DFT results

Task: estimate the RPBE//r2SCAN+rVV10 result for the etch reaction Ni(s) + 2 Htfac(g) → Ni(tfac)2(g) + H2(g) (tfac = trifluoroacetylacetonate) of bulk-phase Ni in Fm-3m (remark: only r2SCAN+rVV10 has a lab check's verdict; another spin state is close in energy).
Answer: overall reaction energy per removed atom 0.59 eV

Task: estimate the r2SCAN+rVV10 result for the etch reaction LaF3(s) + 2 Htfac(g) → LaF(tfac)2(g) + 2 HF(g) (tfac = trifluoroacetylacetonate) of bulk LaF3 crystal in P-3c1.
Answer: overall reaction energy per removed atom 3.86 eV

Task: estimate the ωB97M-V//r2SCAN+rVV10 result for the reaction Ba* + 2 F* + PMe3(g) → Ba vacancy + BaF2(PMe3)(g) at a top Ba atom (originally bonded to 7 F) on (111)-oriented BaF2 surface (lateral cell area of 1.48 nm²) (remark: not checked against measurements).
Answer: overall reaction energy per removed atom 5.58 eV

Task: estimate the HSE06-D3(BJ)//r2SCAN+rVV10 result for the reaction Fe* + 3 F* + SiBr4(g) → Fe vacancy + FeF2Br(g) + SiFBr3(g) at a top Fe atom (originally bonded to 5 F) on fivefold site of FeF3(01-12) (lateral cell area of 1.33 nm²) (remark: r2SCAN+rVV10 missed its lab check on which materials etch).
Answer: overall reaction energy per removed atom 3.52 eV

Task: estimate the rev-vdW-DF2//r2SCAN+rVV10 result for the reaction Hf* + 4 F* + 3 HCOOH(g) → Hf vacancy + HfF(HCOO)3(g) + 3 HF(g) at a top Hf atom (originally bonded to 6 F; already out on the surface, 6.3 Å from its lattice site) on fluorinated (-111) surface of monoclinic HfO2 with 18.3 F atoms per nm² (rebuilt surface, 1.31 nm² simulation cell) (remark: r2SCAN+rVV10 missed its lab check on which materials etch; the surface has many rebuilt forms, and lower ones may exist; the surface is metastable, as it has a lower form).
Answer: overall reaction energy per removed atom 2.64 eV

Q: What does HSE06-D3(BJ)//r2SCAN+rVV10 give for the reaction Co* + 2 F* + Hacac(g) → Co vacancy + CoF(acac)(g) + HF(g) at a top Co atom (originally bonded to 5 F) on (110)-oriented CoF2 surface (lateral cell area of 1.25 nm²) (remark: r2SCAN+rVV10 missed its lab check on which materials etch)?
A: The overall reaction energy per removed atom is 3.40 eV.

Q: What does rev-vdW-DF2//r2SCAN+rVV10 give for the reaction Sn* + 4 F* + 2 Zn(C2H5)2(g) → Sn vacancy + SnF2(C2H5)2(g) + 2 ZnF(C2H5)(g) at a top Sn atom (originally bonded to 6 F) on (001)-oriented SnF4 surface (lateral cell area of 1.65 nm²) (remark: r2SCAN+rVV10 missed its lab check on which materials etch)?
A: The overall reaction energy per removed atom is 1.64 eV.

Task: estimate the HSE06-D3(BJ)//r2SCAN+rVV10 result for the reaction Sc* + 3 F* + 3 CH3OH(g) → Sc vacancy + Sc(OCH3)3(g) + 3 HF(g) at a top Sc atom (originally bonded to 6 F) on six-coordinated surface site of ScF3(100) (lateral cell area of 1.62 nm²) (remark: r2SCAN+rVV10 missed its lab check on which materials etch; includes a rearrangement of the surface; the vacancy's form may be peculiar to r2SCAN+rVV10).
Answer: overall reaction energy per removed atom 6.59 eV

Q: What does RPBE//r2SCAN+rVV10 give for the etch reaction AlF3(s) + 2 PEt3(g) → AlF3(PEt3)2(g) of bulk AlF3 in R-3c (remark: only r2SCAN+rVV10 has a lab check's verdict)?
A: The overall reaction energy per removed atom is 0.27 eV.

Task: estimate the ωB97M-V//r2SCAN+rVV10 result for the reaction Mn* + 2 Cl* + HI(g) → Mn vacancy + MnClI(g) + HCl(g) at a top Mn atom (originally bonded to 5 Cl) on (10-14)-oriented MnCl2 surface (lateral cell area of 1.58 nm²) (remark: r2SCAN+rVV10 missed its lab check on which materials etch).
Answer: overall reaction energy per removed atom 2.95 eV

Q: What does RPBE//r2SCAN+rVV10 give for the reaction Cd* + 2 F* + 2 SiBr4(g) → Cd vacancy + CdBr2(g) + 2 SiFBr3(g) at a top Cd atom (originally bonded to 7 F) on CdF2(111) (1.50 nm² cell) (remark: r2SCAN+rVV10 missed its lab check on which materials etch)?
A: The overall reaction energy per removed atom is -0.50 eV.

Q: What does HSE06-D3(BJ)//r2SCAN+rVV10 give for the etch reaction FeCl2(s) + TMEDA(g) → FeCl2(TMEDA)(g) (TMEDA = tetramethylethylenediamine) of bulk FeCl2 crystal in C2/m (remark: only r2SCAN+rVV10 has a lab check's verdict)?
A: The overall reaction energy per removed atom is 0.08 eV.